Relaxed structures from a DFT study of Mn substituting for Cu at the coincidence interface of Al-terminated θ-CuAl2(001) with Ti(0001)

They can include metastable forms and reference structures, such as a clean host or a free molecule. Learned potentials proposed many of the starting structures, and made any amorphous part.

A periodic cell (Al60Cu29MnTi60, net moment 4.2 μB), relaxed in r2SCAN with the first 33 atoms held:
150
Lattice="6.0007 6.0007 0 -12.0015 6.0007 0 -1.7239 -0.3663 21.6312" pbc="T T T"
Cu -4.832 5.656 0.276
Al -7.832 8.625 0.277
Al -4.163 10.399 0.41
Al -1.536 2.36 0.466
Ti 0.922 6.165 18.392
Ti -7.492 8.605 18.368
Ti -3.84 4.972 18.502
Ti -0.301 1.353 18.566
Ti -6.139 2.636 18.611
Ti 3.599 5.186 18.623
Ti -8.747 3.722 18.656
Ti -0.957 4.064 18.813
Ti -9.323 6.45 18.86
Ti -4.796 7.582 18.874
Ti 1.766 3.114 19.14
Ti -6.548 5.341 19.232
Ti -2.065 6.854 19.246
Ti -3.009 1.9 19.301
Ti -5.499 10.45 19.293
Cu -2.578 4.207 20.701
Cu 0.561 7.338 20.675
Cu -8.02 9.751 20.707
Al -4.906 3.702 20.839
Cu -11.01 6.674 20.825
Al 1.985 5.353 20.946
Al -6.831 7.6 20.859
Al -1.377 0.163 21.082
Al -0.518 2.738 21.098
Al -9.131 5.097 21.092
Al -7.426 2.849 21.201
Al -4.099 6.186 21.247
Cu -3.94 8.69 21.194
Al -0.828 5.589 21.53
Cu -3.833 7.8 1.317
Cu -6.881 10.844 1.305
Cu -1.033 4.828 1.386
Cu 2.034 7.744 1.38
Cu -10.024 7.772 1.389
Cu -6.739 4.509 1.489
Al -7.902 6.675 2.384
Al -5.985 8.679 2.459
Al 0.035 2.767 2.631
Al -3.028 3.798 2.58
Al 3.014 3.826 2.564
Al 1.058 5.727 2.64
Al -1.97 6.791 2.606
Al 4.103 6.754 2.622
Al -2.843 9.724 2.615
Al -10.832 5.686 2.667
Al -4.919 5.785 2.726
Al 0.017 8.594 2.719
Cu -6.898 10.716 3.727
Cu -3.916 1.745 3.774
Cu -0.982 4.763 3.772
Cu -9.915 7.743 3.764
Cu -3.976 7.822 3.79
Cu -6.949 4.768 3.853
Al -1.882 2.701 4.942
Al 3.027 5.658 4.929
Al -7.901 8.72 4.939
Al 0.014 0.782 4.953
Al -4.891 3.804 4.99
Al 1.095 3.83 4.955
Al -8.972 5.724 5.009
Al -3.054 5.752 4.954
Al -6.027 6.846 5.005
Al -0.011 6.825 4.973
Al -1.925 8.723 5.048
Al -4.893 9.817 4.998
Cu -3.922 1.715 6.148
Cu -1.013 4.8 6.142
Cu -9.964 7.777 6.162
Cu -3.986 7.822 6.24
Cu -6.905 10.722 6.169
Cu -6.945 4.748 6.256
Al -1.849 0.741 7.208
Al -5.907 2.655 7.327
Al -0.052 2.764 7.252
Al 3.116 3.734 7.335
Al -3.094 3.819 7.259
Al 1.135 5.607 7.254
Al -10.885 5.748 7.349
Al -4.971 5.851 7.336
Al -7.904 6.836 7.346
Al -1.995 6.866 7.3
Al -5.941 8.739 7.519
Al -2.924 9.755 7.525
Cu -3.748 1.581 8.535
Cu -1.114 4.935 8.527
Cu -10.05 7.819 8.599
Cu -6.803 4.62 8.708
Cu -6.898 10.787 8.699
Mn -3.912 7.793 8.958
Al -0.414 1.163 9.483
Al -3.696 5.415 9.61
Al -1.48 8.251 9.578
Al 2.918 5.247 9.662
Al -4.691 10.165 9.66
Al -2.247 3.176 9.79
Al 0.571 3.652 9.759
Al -8.779 5.918 9.751
Al 0.514 6.405 9.773
Al -6.103 6.777 9.795
Al -8.025 8.701 9.799
Al -5.029 3.115 9.981
Ti -1.631 5.617 11.289
Ti -10.366 7.758 11.435
Ti -3.315 1.238 11.451
Ti -6.988 4.411 11.508
Ti -3.141 8.352 11.629
Ti -6.742 11.596 11.56
Ti -5.892 8.9 11.695
Ti 1.148 4.94 11.971
Ti -7.753 7.068 11.979
Ti -0.9 2.505 12.06
Ti -3.556 3.912 12.08
Ti -0.053 7.594 12.135
Ti -9.758 4.987 12.183
Ti -4.743 6.209 12.218
Ti -8.467 9.676 12.373
Ti -2.103 7.015 13.922
Ti -5.621 3.427 14.022
Ti -0.978 4.547 13.957
Ti 3.814 5.764 13.995
Ti -3.168 2.26 14.12
Ti 1.475 3.325 14.101
Ti -6.77 5.808 14.138
Ti -9.367 6.881 14.121
Ti -4.519 8.145 14.11
Ti -5.728 10.578 14.056
Ti -8.329 3.672 14.222
Ti -0.023 1.193 14.422
Ti 1.189 6.062 14.421
Ti -7.178 8.397 14.519
Ti -3.575 4.912 14.673
Ti -0.287 7.573 16.023
Ti -8.678 9.952 16.105
Ti -9.851 5.06 16.227
Ti -1.44 2.762 16.306
Ti -5.074 6.361 16.373
Ti -3.015 0.618 16.516
Ti -6.662 4.178 16.558
Ti 0.728 4.234 16.616
Ti -1.73 5.431 16.627
Ti -7.716 6.609 16.642
Ti -10.219 7.727 16.629
Ti -5.404 9.005 16.637
Ti -4.146 3.02 16.692
Ti -12.508 5.432 16.657
Ti -2.901 7.9 16.67

A periodic cell (Al60Cu29MnTi60, net moment 0.1 μB), relaxed in r2SCAN with the first 33 atoms held:
150
Lattice="6.0007 6.0007 0 -12.0015 6.0007 0 -1.7239 -0.3663 21.6312" pbc="T T T"
Cu -4.832 5.656 0.276
Al -7.832 8.625 0.277
Al -4.163 10.399 0.41
Al -1.536 2.36 0.466
Ti 0.922 6.165 18.392
Ti -7.492 8.605 18.368
Ti -3.84 4.972 18.502
Ti -0.301 1.353 18.566
Ti -6.139 2.636 18.611
Ti 3.599 5.186 18.623
Ti -8.747 3.722 18.656
Ti -0.957 4.064 18.813
Ti -9.323 6.45 18.86
Ti -4.796 7.582 18.874
Ti 1.766 3.114 19.14
Ti -6.548 5.341 19.232
Ti -2.065 6.854 19.246
Ti -3.009 1.9 19.301
Ti -5.499 10.45 19.293
Cu -2.578 4.207 20.701
Cu 0.561 7.338 20.675
Cu -8.02 9.751 20.707
Al -4.906 3.702 20.839
Cu -11.01 6.674 20.825
Al 1.985 5.353 20.946
Al -6.831 7.6 20.859
Al -1.377 0.163 21.082
Al -0.518 2.738 21.098
Al -9.131 5.097 21.092
Al -7.426 2.849 21.201
Al -4.099 6.186 21.247
Cu -3.94 8.69 21.194
Al -0.828 5.589 21.53
Cu -3.81 7.79 1.303
Cu -6.856 10.832 1.318
Cu -0.96 4.795 1.39
Cu 2.095 7.689 1.389
Cu -10 7.764 1.396
Cu -6.713 4.504 1.482
Al -7.868 6.667 2.38
Al -5.957 8.664 2.456
Al 0.071 2.741 2.647
Al -2.96 3.763 2.585
Al 3.069 3.793 2.596
Al 1.116 5.698 2.648
Al 4.157 6.738 2.644
Al -1.921 6.774 2.573
Al -2.813 9.72 2.596
Al -10.804 5.681 2.675
Al -4.859 5.744 2.718
Al 0.074 8.582 2.696
Cu -3.869 1.724 3.79
Cu -6.901 4.757 3.837
Cu -0.926 4.754 3.769
Cu -9.871 7.72 3.782
Cu -3.93 7.8 3.758
Cu -6.853 10.699 3.751
Al -2.996 5.726 4.926
Al 0.068 0.759 4.987
Al -1.824 2.684 4.954
Al -4.832 3.779 4.981
Al 1.155 3.809 4.965
Al 3.084 5.642 4.955
Al -8.926 5.707 5.013
Al -5.972 6.835 4.994
Al 0.057 6.813 4.972
Al -7.861 8.7 4.965
Al -1.857 8.7 4.994
Al -4.843 9.799 4.984
Cu -0.94 4.781 6.139
Cu -3.851 1.703 6.168
Cu -6.861 4.736 6.223
Cu -9.918 7.751 6.19
Cu -3.924 7.794 6.179
Cu -6.845 10.704 6.207
Al -1.872 6.877 7.201
Al -1.811 0.667 7.283
Al -0.012 2.76 7.256
Al -3.021 3.841 7.264
Al 1.194 5.605 7.268
Al -4.91 5.81 7.337
Al -7.843 6.795 7.345
Al -5.845 2.671 7.351
Al 3.181 3.73 7.376
Al -10.855 5.711 7.444
Al -2.838 9.778 7.393
Al -5.921 8.732 7.473
Cu -1.058 4.982 8.528
Cu -3.698 1.65 8.556
Cu -10.03 7.806 8.618
Cu -6.774 4.638 8.69
Cu -3.843 7.771 8.664
Mn -6.787 10.749 8.906
Al -0.423 1.218 9.513
Al -1.486 8.229 9.566
Al -4.47 9.942 9.63
Al 2.949 5.24 9.676
Al -3.506 5.588 9.665
Al -8.739 5.883 9.734
Al -7.964 8.613 9.745
Al -2.215 3.248 9.807
Al 0.615 3.685 9.782
Al 0.575 6.462 9.765
Al -5.968 6.767 9.837
Al -4.991 3.242 9.967
Ti -1.447 5.539 11.337
Ti -3.261 1.288 11.433
Ti -10.315 7.749 11.422
Ti -7.052 4.317 11.517
Ti -3.264 8.07 11.526
Ti -12.613 5.728 11.658
Ti -5.921 9.019 11.683
Ti 1.218 4.998 11.988
Ti -7.708 7.017 11.961
Ti -0.855 2.595 12.092
Ti -3.502 3.955 12.094
Ti -0.041 7.662 12.123
Ti -9.75 4.864 12.155
Ti -8.452 9.694 12.266
Ti -4.924 6.112 12.372
Ti -2.124 6.996 13.913
Ti -0.976 4.55 14.015
Ti 3.783 5.73 13.978
Ti -9.454 6.865 14.044
Ti -3.156 2.247 14.111
Ti 1.479 3.343 14.092
Ti -5.619 3.419 14.054
Ti -4.574 8.129 14.098
Ti -5.74 10.578 14.081
Ti -8.374 3.599 14.222
Ti -6.894 5.748 14.193
Ti 1.162 6.097 14.421
Ti -0.077 1.21 14.46
Ti -7.234 8.374 14.477
Ti -3.588 4.901 14.695
Ti -0.311 7.56 16.037
Ti -8.677 9.943 16.118
Ti -9.845 5.053 16.218
Ti -1.457 2.763 16.338
Ti -5.108 6.353 16.354
Ti -3.018 0.607 16.504
Ti -6.688 4.17 16.582
Ti 0.725 4.237 16.617
Ti -1.747 5.427 16.637
Ti -7.736 6.614 16.645
Ti -10.233 7.724 16.605
Ti -5.425 8.997 16.619
Ti -4.164 3.01 16.692
Ti -12.506 5.423 16.666
Ti -2.929 7.887 16.672

A periodic cell (Al60Cu29MnTi60, net moment 1.7 μB), relaxed in r2SCAN with the first 33 atoms held:
150
Lattice="6.0007 6.0007 0 -12.0015 6.0007 0 -1.7239 -0.3663 21.6312" pbc="T T T"
Cu -4.832 5.656 0.276
Al -7.832 8.625 0.277
Al -4.163 10.399 0.41
Al -1.536 2.36 0.466
Ti 0.922 6.165 18.392
Ti -7.492 8.605 18.368
Ti -3.84 4.972 18.502
Ti -0.301 1.353 18.566
Ti -6.139 2.636 18.611
Ti 3.599 5.186 18.623
Ti -8.747 3.722 18.656
Ti -0.957 4.064 18.813
Ti -9.323 6.45 18.86
Ti -4.796 7.582 18.874
Ti 1.766 3.114 19.14
Ti -6.548 5.341 19.232
Ti -2.065 6.854 19.246
Ti -3.009 1.9 19.301
Ti -5.499 10.45 19.293
Cu -2.578 4.207 20.701
Cu 0.561 7.338 20.675
Cu -8.02 9.751 20.707
Al -4.906 3.702 20.839
Cu -11.01 6.674 20.825
Al 1.985 5.353 20.946
Al -6.831 7.6 20.859
Al -1.377 0.163 21.082
Al -0.518 2.738 21.098
Al -9.131 5.097 21.092
Al -7.426 2.849 21.201
Al -4.099 6.186 21.247
Cu -3.94 8.69 21.194
Al -0.828 5.589 21.53
Cu -3.825 7.802 1.317
Cu -6.901 10.833 1.295
Cu -1.036 4.826 1.386
Cu 2.038 7.737 1.38
Cu -10.034 7.755 1.385
Cu -6.734 4.509 1.487
Al -7.902 6.671 2.379
Al -5.983 8.667 2.44
Al 0.036 2.768 2.625
Al -3.021 3.792 2.582
Al 2.99 3.796 2.556
Al 1.05 5.724 2.64
Al 4.099 6.746 2.617
Al -1.96 6.794 2.608
Al -2.843 9.733 2.617
Al -10.854 5.668 2.65
Al -4.909 5.786 2.731
Al 0.027 8.594 2.717
Cu -6.929 10.686 3.702
Cu -3.911 1.741 3.779
Cu -6.931 4.762 3.847
Cu -0.98 4.763 3.775
Cu -9.929 7.711 3.762
Cu -3.968 7.821 3.793
Al -0.027 0.769 4.892
Al -1.872 2.709 4.947
Al 2.989 5.631 4.902
Al -7.933 8.677 4.935
Al -4.866 3.803 4.986
Al 1.089 3.792 4.96
Al -8.96 5.694 4.984
Al -3.036 5.757 4.966
Al 0.006 6.823 4.974
Al -6.01 6.851 5.027
Al -1.903 8.718 5.043
Al -4.924 9.799 4.957
Cu -6.98 10.663 6.136
Cu -3.906 1.728 6.158
Cu -6.898 4.747 6.236
Cu -0.972 4.788 6.152
Cu -9.989 7.709 6.164
Cu -3.967 7.846 6.244
Al -1.843 0.707 7.13
Al -10.946 5.611 7.132
Al -5.873 2.648 7.337
Al -0.02 2.771 7.299
Al -3.041 3.862 7.277
Al 1.181 5.628 7.252
Al -1.95 6.885 7.266
Al 3.027 3.636 7.382
Al -4.918 5.851 7.357
Al -7.887 6.792 7.367
Al -5.941 8.741 7.541
Al -2.857 9.81 7.506
Cu -1.035 5.005 8.544
Cu -3.629 1.643 8.555
Cu -6.709 4.617 8.683
Mn -10.131 7.507 8.687
Cu -6.969 10.7 8.654
Cu -3.901 7.957 8.826
Al -0.698 1.196 9.523
Al -1.439 8.26 9.577
Al 2.973 5.264 9.703
Al -3.456 5.699 9.671
Al -2.233 3.343 9.837
Al 0.644 3.622 9.8
Al -10.879 5.037 9.765
Al -8.496 5.814 9.848
Al 0.595 6.455 9.764
Al -5.946 6.779 9.818
Al -8.06 8.602 9.751
Al -4.945 3.247 9.929
Ti -3.294 1.339 11.393
Ti -1.429 5.561 11.383
Ti -10.39 7.581 11.412
Ti -5.817 9.089 11.414
Ti -6.894 4.393 11.572
Ti -3.156 8.247 11.573
Ti -6.843 11.734 11.694
Ti 1.29 4.992 11.981
Ti -7.554 7.133 12.018
Ti -0.905 2.591 12.13
Ti -3.526 4 12.098
Ti -0.02 7.65 12.128
Ti -9.639 4.911 12.232
Ti -4.822 6.217 12.35
Ti -8.406 9.644 12.352
Ti -2.11 7.016 13.926
Ti -0.956 4.558 14.022
Ti 3.79 5.738 14.048
Ti -5.743 10.595 14.019
Ti -3.151 2.247 14.101
Ti 1.492 3.342 14.099
Ti -5.588 3.421 14.061
Ti -9.364 6.894 14.069
Ti -4.547 8.193 14.056
Ti -6.819 5.76 14.202
Ti -8.319 3.614 14.286
Ti 1.16 6.095 14.416
Ti -0.027 1.207 14.467
Ti -7.181 8.375 14.54
Ti -3.558 4.91 14.703
Ti -0.293 7.567 16.037
Ti -8.673 9.938 16.134
Ti -9.847 5.072 16.198
Ti -1.444 2.762 16.319
Ti -5.075 6.381 16.345
Ti -3.017 0.613 16.521
Ti -6.647 4.179 16.595
Ti 0.733 4.235 16.615
Ti -1.728 5.431 16.647
Ti -10.213 7.725 16.617
Ti -5.394 9.012 16.62
Ti -4.141 3.017 16.695
Ti -12.507 5.423 16.658
Ti -7.718 6.6 16.662
Ti -2.904 7.892 16.677

A periodic cell (Al60Cu29MnTi60, net moment 4.5 μB), relaxed in r2SCAN with the first 33 atoms held:
150
Lattice="6.0007 6.0007 0 -12.0015 6.0007 0 -1.7239 -0.3663 21.6312" pbc="T T T"
Cu -4.832 5.656 0.276
Al -7.832 8.625 0.277
Al -4.163 10.399 0.41
Al -1.536 2.36 0.466
Ti 0.922 6.165 18.392
Ti -7.492 8.605 18.368
Ti -3.84 4.972 18.502
Ti -0.301 1.353 18.566
Ti -6.139 2.636 18.611
Ti 3.599 5.186 18.623
Ti -8.747 3.722 18.656
Ti -0.957 4.064 18.813
Ti -9.323 6.45 18.86
Ti -4.796 7.582 18.874
Ti 1.766 3.114 19.14
Ti -6.548 5.341 19.232
Ti -2.065 6.854 19.246
Ti -3.009 1.9 19.301
Ti -5.499 10.45 19.293
Cu -2.578 4.207 20.701
Cu 0.561 7.338 20.675
Cu -8.02 9.751 20.707
Al -4.906 3.702 20.839
Cu -11.01 6.674 20.825
Al 1.985 5.353 20.946
Al -6.831 7.6 20.859
Al -1.377 0.163 21.082
Al -0.518 2.738 21.098
Al -9.131 5.097 21.092
Al -7.426 2.849 21.201
Al -4.099 6.186 21.247
Cu -3.94 8.69 21.194
Al -0.828 5.589 21.53
Cu -3.817 7.807 1.301
Cu -6.866 10.855 1.301
Cu -0.977 4.823 1.388
Cu 2.063 7.745 1.381
Cu -10.004 7.78 1.39
Cu -6.718 4.516 1.487
Al -7.879 6.676 2.376
Al -5.969 8.684 2.441
Al 0.062 2.771 2.632
Al -2.976 3.8 2.576
Al 3.04 3.831 2.571
Al 1.098 5.74 2.642
Al -1.937 6.798 2.572
Al 4.136 6.769 2.63
Al -2.82 9.741 2.596
Al -10.807 5.701 2.661
Al -4.883 5.776 2.719
Al 0.055 8.606 2.715
Cu -6.87 10.727 3.713
Cu -3.877 1.763 3.781
Cu -6.911 4.771 3.85
Cu -0.935 4.784 3.771
Cu -9.883 7.751 3.769
Cu -3.951 7.832 3.755
Al -1.837 2.731 4.945
Al -3.017 5.747 4.903
Al 3.054 5.675 4.929
Al -7.874 8.732 4.939
Al 0.05 0.805 4.951
Al -4.841 3.815 4.995
Al 1.134 3.836 4.954
Al -8.931 5.738 5.001
Al -5.999 6.853 4.997
Al 0.05 6.851 4.973
Al -1.879 8.733 5.005
Al -4.856 9.837 4.964
Cu -0.936 4.824 6.15
Cu -6.875 10.745 6.138
Cu -3.863 1.753 6.165
Cu -6.894 4.759 6.245
Cu -9.935 7.782 6.169
Cu -3.961 7.828 6.175
Al -1.929 6.92 7.127
Al -1.785 0.762 7.181
Al -0.008 2.829 7.295
Al 3.141 3.741 7.348
Al -2.982 3.884 7.299
Al 1.207 5.653 7.291
Al -4.92 5.82 7.347
Al -5.824 2.697 7.361
Al -10.841 5.72 7.37
Al -7.862 6.816 7.36
Al -5.954 8.74 7.406
Al -2.855 9.772 7.497
Cu -3.628 1.666 8.553
Mn -1.037 5.133 8.622
Cu -9.989 7.772 8.601
Cu -6.833 10.764 8.643
Cu -6.772 4.617 8.721
Cu -3.91 7.825 8.68
Al -0.432 1.153 9.486
Al -1.447 8.002 9.554
Al 0.704 3.658 9.742
Al 3.078 5.279 9.692
Al -3.454 5.645 9.703
Al -8.819 5.769 9.692
Al -4.738 9.983 9.678
Al -2.172 3.257 9.806
Al 0.714 6.459 9.818
Al -5.953 6.776 9.832
Al -7.926 8.67 9.762
Al -4.958 3.233 9.977
Ti -3.202 1.28 11.44
Ti -1.396 5.543 11.366
Ti -10.315 7.654 11.372
Ti -7.069 4.245 11.497
Ti -3.252 8.127 11.515
Ti -6.66 11.577 11.588
Ti -5.95 8.858 11.847
Ti -7.785 6.93 11.909
Ti 1.274 4.954 11.975
Ti -0.792 2.542 12.068
Ti -3.462 3.937 12.127
Ti -9.787 4.85 12.149
Ti 0.028 7.666 12.164
Ti -8.474 9.597 12.348
Ti -4.851 6.113 12.355
Ti -2.093 7.002 13.91
Ti -0.979 4.527 14.011
Ti 3.791 5.711 13.982
Ti -3.135 2.251 14.124
Ti 1.459 3.32 14.115
Ti -5.605 3.433 14.068
Ti -9.448 6.852 14.051
Ti -4.518 8.121 14.146
Ti -5.744 10.56 14.085
Ti -8.344 3.625 14.205
Ti -6.862 5.767 14.159
Ti -0.084 1.188 14.448
Ti 1.176 6.081 14.4
Ti -7.207 8.351 14.509
Ti -3.581 4.918 14.715
Ti -0.292 7.559 16.024
Ti -8.676 9.932 16.11
Ti -9.848 5.043 16.218
Ti -1.448 2.754 16.347
Ti -5.109 6.348 16.368
Ti -3.018 0.599 16.502
Ti -6.681 4.167 16.578
Ti 0.73 4.235 16.621
Ti -1.734 5.428 16.644
Ti -7.736 6.601 16.642
Ti -10.234 7.716 16.612
Ti -5.416 8.995 16.642
Ti -4.152 3.011 16.702
Ti -12.507 5.417 16.671
Ti -2.915 7.889 16.676

A periodic cell (Al60Cu29MnTi60, net moment 1.8 μB), relaxed in r2SCAN with the first 33 atoms held:
150
Lattice="6.0007 6.0007 0 -12.0015 6.0007 0 -1.7239 -0.3663 21.6312" pbc="T T T"
Cu -4.832 5.656 0.276
Al -7.832 8.625 0.277
Al -4.163 10.399 0.41
Al -1.536 2.36 0.466
Ti 0.922 6.165 18.392
Ti -7.492 8.605 18.368
Ti -3.84 4.972 18.502
Ti -0.301 1.353 18.566
Ti -6.139 2.636 18.611
Ti 3.599 5.186 18.623
Ti -8.747 3.722 18.656
Ti -0.957 4.064 18.813
Ti -9.323 6.45 18.86
Ti -4.796 7.582 18.874
Ti 1.766 3.114 19.14
Ti -6.548 5.341 19.232
Ti -2.065 6.854 19.246
Ti -3.009 1.9 19.301
Ti -5.499 10.45 19.293
Cu -2.578 4.207 20.701
Cu 0.561 7.338 20.675
Cu -8.02 9.751 20.707
Al -4.906 3.702 20.839
Cu -11.01 6.674 20.825
Al 1.985 5.353 20.946
Al -6.831 7.6 20.859
Al -1.377 0.163 21.082
Al -0.518 2.738 21.098
Al -9.131 5.097 21.092
Al -7.426 2.849 21.201
Al -4.099 6.186 21.247
Cu -3.94 8.69 21.194
Al -0.828 5.589 21.53
Cu -3.812 7.801 1.306
Cu -6.858 10.844 1.298
Cu -0.98 4.823 1.386
Cu -10.006 7.778 1.393
Cu 2.058 7.751 1.382
Cu -6.717 4.515 1.485
Al -7.877 6.674 2.378
Al -5.963 8.672 2.445
Al 0.057 2.767 2.636
Al -2.974 3.803 2.58
Al 3.041 3.824 2.567
Al 1.099 5.736 2.635
Al -1.932 6.794 2.584
Al 4.133 6.751 2.612
Al -2.813 9.733 2.6
Al -10.801 5.691 2.662
Al -4.876 5.773 2.723
Al 0.055 8.605 2.715
Cu -6.862 10.714 3.708
Cu -3.872 1.759 3.779
Cu -6.909 4.776 3.846
Cu -0.931 4.781 3.768
Cu -9.889 7.745 3.773
Cu -3.94 7.824 3.763
Al 0.052 0.789 4.942
Al -1.828 2.73 4.945
Al -3.005 5.748 4.934
Al 3.053 5.658 4.892
Al -7.864 8.707 4.934
Al -4.844 3.812 4.985
Al 1.139 3.837 4.96
Al -8.928 5.734 5.005
Al -5.979 6.843 5.004
Al 0.053 6.846 4.966
Al -1.868 8.733 5.014
Al -4.847 9.83 4.968
Cu -0.935 4.827 6.145
Cu -6.871 10.714 6.134
Cu -3.857 1.758 6.163
Cu -6.883 4.751 6.243
Cu -9.929 7.767 6.174
Cu -3.934 7.823 6.182
Al -1.767 0.73 7.095
Al -1.889 6.921 7.199
Al 0.012 2.826 7.277
Al 3.133 3.728 7.326
Al -3.012 3.893 7.298
Al 1.224 5.68 7.28
Al -5.808 2.693 7.392
Al -10.902 5.761 7.42
Al -4.922 5.83 7.367
Al -7.877 6.818 7.367
Al -5.95 8.729 7.407
Al -2.902 9.826 7.454
Cu -1.019 5.053 8.532
Mn -3.528 1.644 8.616
Cu -10.062 7.819 8.626
Cu -6.827 4.675 8.702
Cu -3.897 7.848 8.668
Cu -6.867 10.753 8.659
Al -0.67 1.208 9.495
Al -1.488 8.202 9.563
Al 2.999 5.241 9.709
Al -3.463 5.705 9.696
Al -8.867 5.785 9.689
Al -4.748 9.962 9.685
Al -2.197 3.375 9.842
Al 0.605 3.68 9.811
Al 0.62 6.476 9.772
Al -5.975 6.796 9.834
Al -7.949 8.676 9.759
Al -4.981 3.29 9.934
Ti -3.217 1.289 11.437
Ti -1.406 5.558 11.353
Ti -10.389 7.62 11.37
Ti -7.05 4.305 11.502
Ti -3.258 8.096 11.529
Ti -6.645 11.564 11.572
Ti -7.838 6.961 11.902
Ti -5.969 8.856 11.857
Ti 1.239 5.016 12.006
Ti -0.837 2.58 12.089
Ti -3.502 3.965 12.111
Ti -0.015 7.687 12.127
Ti -9.793 4.831 12.153
Ti -8.522 9.607 12.33
Ti -4.891 6.129 12.364
Ti -2.097 7.001 13.915
Ti -0.995 4.54 14.021
Ti 3.77 5.707 13.974
Ti -9.472 6.851 14.046
Ti -3.158 2.249 14.112
Ti 1.43 3.316 14.114
Ti -5.621 3.431 14.065
Ti -5.758 10.562 14.084
Ti -8.356 3.62 14.215
Ti -6.885 5.772 14.151
Ti -4.531 8.124 14.152
Ti 1.152 6.086 14.434
Ti -0.104 1.183 14.45
Ti -7.228 8.36 14.499
Ti -3.596 4.918 14.704
Ti -0.308 7.563 16.044
Ti -8.691 9.935 16.112
Ti -9.86 5.043 16.22
Ti -1.463 2.756 16.345
Ti -5.122 6.348 16.367
Ti -3.026 0.602 16.499
Ti -6.692 4.17 16.578
Ti 0.718 4.229 16.624
Ti -1.749 5.426 16.64
Ti -7.749 6.604 16.634
Ti -10.245 7.713 16.608
Ti -5.43 8.993 16.64
Ti -4.165 3.013 16.696
Ti -12.519 5.416 16.667
Ti -2.93 7.887 16.679

A periodic cell (Al60Cu29MnTi60, net moment 2.6 μB), relaxed in r2SCAN with the first 33 atoms held:
150
Lattice="6.0007 6.0007 0 -12.0015 6.0007 0 -1.7239 -0.3663 21.6312" pbc="T T T"
Cu -4.832 5.656 0.276
Al -7.832 8.625 0.277
Al -4.163 10.399 0.41
Al -1.536 2.36 0.466
Ti 0.922 6.165 18.392
Ti -7.492 8.605 18.368
Ti -3.84 4.972 18.502
Ti -0.301 1.353 18.566
Ti -6.139 2.636 18.611
Ti 3.599 5.186 18.623
Ti -8.747 3.722 18.656
Ti -0.957 4.064 18.813
Ti -9.323 6.45 18.86
Ti -4.796 7.582 18.874
Ti 1.766 3.114 19.14
Ti -6.548 5.341 19.232
Ti -2.065 6.854 19.246
Ti -3.009 1.9 19.301
Ti -5.499 10.45 19.293
Cu -2.578 4.207 20.701
Cu 0.561 7.338 20.675
Cu -8.02 9.751 20.707
Al -4.906 3.702 20.839
Cu -11.01 6.674 20.825
Al 1.985 5.353 20.946
Al -6.831 7.6 20.859
Al -1.377 0.163 21.082
Al -0.518 2.738 21.098
Al -9.131 5.097 21.092
Al -7.426 2.849 21.201
Al -4.099 6.186 21.247
Cu -3.94 8.69 21.194
Al -0.828 5.589 21.53
Cu -3.809 7.822 1.303
Cu -6.849 10.858 1.299
Cu -0.97 4.824 1.385
Cu -9.996 7.791 1.395
Cu 2.045 7.775 1.376
Cu -6.699 4.532 1.489
Al -7.871 6.687 2.378
Al -5.959 8.693 2.452
Al 0.062 2.764 2.638
Al -2.979 3.821 2.571
Al 3.055 3.839 2.567
Al 1.109 5.747 2.637
Al -1.928 6.805 2.564
Al 4.125 6.766 2.608
Al -2.79 9.758 2.593
Al -10.786 5.712 2.663
Al -4.864 5.811 2.716
Al 0.05 8.62 2.729
Cu -6.854 10.745 3.709
Cu -3.87 1.778 3.774
Cu -0.928 4.791 3.76
Cu -9.865 7.764 3.78
Cu -3.915 7.859 3.759
Cu -6.886 4.807 3.852
Al -1.823 2.728 4.932
Al 3.061 5.694 4.916
Al -2.991 5.78 4.922
Al -7.853 8.749 4.94
Al 0.079 0.816 4.952
Al -4.831 3.84 4.986
Al 1.153 3.844 4.952
Al -8.887 5.768 5.031
Al -5.966 6.899 4.976
Al 0.049 6.861 4.962
Al -1.84 8.783 5.023
Al -4.822 9.88 4.956
Cu -0.929 4.822 6.125
Cu -6.871 10.777 6.125
Cu -3.882 1.769 6.154
Cu -9.892 7.783 6.192
Cu -3.892 7.883 6.172
Cu -6.843 4.812 6.271
Al -1.79 0.81 7.162
Al -3.004 3.869 7.242
Al 1.196 5.661 7.242
Al -1.848 6.922 7.189
Al 0.025 2.808 7.267
Al 3.143 3.75 7.331
Al -4.876 5.901 7.278
Al -5.834 2.762 7.393
Al -10.857 5.743 7.396
Al -5.92 8.795 7.353
Al -7.824 6.831 7.465
Al -2.785 9.855 7.509
Cu -3.683 1.639 8.543
Cu -1.074 4.994 8.515
Cu -9.996 7.827 8.641
Cu -3.787 7.85 8.627
Cu -6.899 10.832 8.603
Mn -6.644 4.805 8.929
Al -0.445 1.166 9.493
Al 2.961 5.3 9.642
Al -3.67 5.55 9.649
Al -1.47 8.233 9.558
Al -9.016 5.675 9.653
Al -4.921 9.87 9.73
Al -2.22 3.237 9.791
Al 0.595 3.668 9.782
Al 0.576 6.434 9.767
Al -5.861 7.129 9.805
Al -7.938 8.831 9.837
Al -4.981 3.145 10.058
Ti -1.498 5.545 11.278
Ti -3.272 1.269 11.443
Ti -10.342 7.665 11.386
Ti -3.357 8.064 11.454
Ti -6.798 11.518 11.533
Ti -7.148 4.165 11.576
Ti -7.829 6.83 11.758
Ti 1.23 4.968 11.975
Ti -6.065 8.834 11.992
Ti -0.849 2.512 12.058
Ti -3.446 3.942 12.128
Ti -9.884 4.815 12.163
Ti -0.017 7.562 12.164
Ti -4.962 6.091 12.282
Ti -8.552 9.56 12.44
Ti -2.129 6.991 13.87
Ti -5.625 3.417 14.037
Ti -1.009 4.539 13.971
Ti 3.77 5.714 13.996
Ti -9.445 6.855 14.032
Ti -3.154 2.247 14.13
Ti 1.398 3.304 14.139
Ti -6.889 5.771 14.12
Ti -5.787 10.561 14.115
Ti -8.38 3.612 14.214
Ti -4.545 8.099 14.162
Ti 1.168 6.062 14.427
Ti -0.096 1.174 14.452
Ti -7.224 8.343 14.563
Ti -3.613 4.917 14.703
Ti -0.319 7.56 16.018
Ti -8.704 9.937 16.117
Ti -9.866 5.045 16.21
Ti -1.463 2.754 16.345
Ti -5.131 6.339 16.382
Ti -3.03 0.606 16.511
Ti -6.695 4.159 16.558
Ti 0.712 4.227 16.631
Ti -1.754 5.423 16.629
Ti -7.752 6.589 16.635
Ti -10.242 7.711 16.616
Ti -4.17 3.012 16.692
Ti -12.521 5.412 16.682
Ti -2.93 7.883 16.672
Ti -5.417 8.995 16.66
